| compound | symmetry | system | theory | remark | vacancy–Al distance (4 nearest Al atoms) [Å] |
|---|---|---|---|---|---|
| zinc-blende AlP | F-43m | vacancy on P's site, charge +3 | r2SCAN meta-GGA | a lower structure may have been missed; this charge state may not be the stable one | 2.95 |